Computed values

According to DFT (r2SCAN), the Ru(i) defect in ferroelectric LiNbO3 (space group R3c) (remark: the guest may have taken a host atom's site) has a Bader charge of the Ru atom (defect charge +5) of 2.16 e, a Bader charge of the Ru atom (defect charge +4) of 1.89 e, a Bader charge of the Ru atom (defect charge +3) of 1.59 e and a Bader charge of the Ru atom (defect charge +2) of 1.28 e.

At the DFT (r2SCAN) level, the Ru(Ti) defect in anatase TiO2 (space group I41/amd) shows a Bader charge of the Ru atom (defect charge -2) of 1.45 e.

According to r2SCAN+rVV10, the Ru(i) defect in t-Te has a Bader charge of the Ru atom (defect charge +2) of -0.04 e, a Bader charge of the Ru atom (defect charge +1) of -0.06 e and a Bader charge of the Ru atom (defect charge -1) of -0.12 e.

According to DFT (r2SCAN), the Ru(Al) defect in AlN (remark: this charge state isn't settled) has a Bader charge of the Ru atom (defect charge -1) of 0.73 e.

At the r2SCAN+rVV10 level, the Ru(i) defect in h-BN shows a Bader charge of the Ru atom (defect charge +2) of 0.86 e, a Bader charge of the Ru atom (defect charge +1) of 0.59 e, a Bader charge of the Ru atom (defect charge 0) of 0.31 e, a Bader charge of the Ru atom (defect charge -1) of 0.04 e and a Bader charge of the Ru atom (defect charge -2) of -0.23 e.

According to DFT (r2SCAN), the Ru(Ge) defect in hexagonal GeO2 has a Bader charge of the Ru atom (defect charge +3) of 2.32 e, a Bader charge of the Ru atom (defect charge +2) of 2.22 e, a Bader charge of the Ru atom (defect charge +1) of 2.02 e, a Bader charge of the Ru atom (defect charge -1) of 1.53 e and a Bader charge of the Ru atom (defect charge -2) of 1.55 e.

At the DFT (r2SCAN) level, the Ru(i) defect in InAl7N8 (space group Cm) (alloy with ordered site occupancies) (remark: this charge state isn't settled) shows a Bader charge of the Ru atom (defect charge +3) of 0.75 e, a Bader charge of the Ru atom (defect charge +2) of 0.40 e, a Bader charge of the Ru atom (defect charge +1) of -0.03 e, a Bader charge of the Ru atom (defect charge -1) of -0.96 e and a Bader charge of the Ru atom (defect charge -2) of -1.41 e.

At the DFT (r2SCAN) level, the Ru(i) defect in diamond (C) (remark: this charge state isn't settled) shows a Bader charge of the Ru atom (defect charge 0) of 0.76 e.

At the DFT (r2SCAN) level, the Ru(i) defect in zinc-blende GeSi shows a Bader charge of the Ru atom (defect charge +1) of -0.36 e and a Bader charge of the Ru atom (defect charge 0) of -0.37 e.

According to r2SCAN+rVV10, Ru on Ge's site in α-GeSe (space group Pnma) has a Bader charge of the Ru atom (defect charge 0) of 0.28 e and a Bader charge of the Ru atom (defect charge -1) of 0.16 e.

According to r2SCAN+rVV10, the Ru(Mo) defect in 2H-MoTe2 has a Bader charge of the Ru atom (defect charge +2) of -0.08 e, a Bader charge of the Ru atom (defect charge +1) of -0.08 e, a Bader charge of the Ru atom (defect charge 0) of -0.11 e and a Bader charge of the Ru atom (defect charge -1) of -0.10 e.

According to r2SCAN+rVV10, interstitial Ru in zinc-blende InP (space group F-43m) has a Bader charge of the Ru atom (defect charge 0) of -0.12 e.

According to DFT (r2SCAN), the Ru(Nb) defect in B-Nb2O5 has a Bader charge of the Ru atom (defect charge +3) of 2.54 e, a Bader charge of the Ru atom (defect charge +2) of 2.42 e, a Bader charge of the Ru atom (defect charge +1) of 2.32 e, a Bader charge of the Ru atom (defect charge 0) of 2.20 e, a Bader charge of the Ru atom (defect charge -1) of 1.98 e and a Bader charge of the Ru atom (defect charge -2) of 1.77 e.

At the r2SCAN+rVV10 level, the Ru(Mo) defect in 3R-MoS2 (space group R3m) (remark: this charge state isn't settled) shows a Bader charge of the Ru atom (defect charge 0) of 0.61 e and a Bader charge of the Ru atom (defect charge -1) of 0.62 e.

According to r2SCAN+rVV10, the Ru(i) defect in 2H-WS2 has a Bader charge of the Ru atom (defect charge +2) of 0.74 e, a Bader charge of the Ru atom (defect charge -1) of 0.31 e and a Bader charge of the Ru atom (defect charge -2) of 0.23 e.

According to DFT (r2SCAN), Ru on Y's site in cubic Y2O3 (space group Ia-3) (on the 8a site with 6 O neighbours at a mean 2.28 Å) has a Bader charge of the Ru atom (defect charge +4) of 2.34 e, a Bader charge of the Ru atom (defect charge +3) of 2.25 e, a Bader charge of the Ru atom (defect charge +2) of 2.14 e, a Bader charge of the Ru atom (defect charge +1) of 1.85 e, a Bader charge of the Ru atom (defect charge 0) of 1.49 e and a Bader charge of the Ru atom (defect charge -1) of 1.06 e.